KLiTe (P4/nmm, No. 129) | PBEsol | bulk modulus B 21 GPa
Ba₂BiSb₃ (C2/m, No. 12) | PBEsol | bulk modulus B 43 GPa
As4Se3SBr4 (Cm) | PET-OMat-S+D3(BJ) (machine-learned potential) | bulk modulus B 22 GPa
Fe₂Pd₈Al (C2/m, No. 12) | EAM (force field) | bulk modulus B 175 GPa